Ru migration along the Σ5 (310)[001] symmetric tilt grain boundary in fcc Cu; DFT-r2SCAN (remark: this method missed its lab check); migration barrier of the pair of substitutional Ru and a vacancy on Cu sites (along [001]) 1.00 eV; migration barrier of the pair of substitutional Ru and a vacancy on Cu sites (along [1-30]) 1.25 eV; migration barrier of the Ru interstitial or interstitialcy (along [001]) 1.08 eV
4H-carborundum, pair made of Si-site B and Si-site Mg, 4H structure, complex on a Si k-site and a second Si k-site, net charge -2, spin state S = 1/2, approximate point group C1; DFT-HSE06; net spin on all the B atoms -0.01 electrons; net spin on all the C atoms 0.90 electrons; net spin on all the Mg atoms 0.06 electrons; net spin on all the Si atoms 0.04 electrons
SiH3(NiPr2) adsorbed on Si0.5Ge0.5(100), with OH on each dimer's Si and H on its Ge, on alternate sides of the row, coverage 0.82 per nm², intact; rev-vdW-DF2//r2SCAN+rVV10 (remark: not checked against measurements; one random arrangement of the alloy); adsorption energy (negative if bound) -0.68 eV
monoclinic hafnium(IV) oxide, hafnium–oxygen divacancy, 3-fold Hf-coordinated O site, mean distance 2.08 Å, total magnetic moment 1 μB for q = +1 and 0 μB for q = 0; DD-r2SCAN (remark: the host also self-traps holes; from an extrapolated curve; such barriers missed their lab check, and real ones can be far lower); classical capture barrier from the configuration-coordinate curves (hole capture at charge 0) 0.01 eV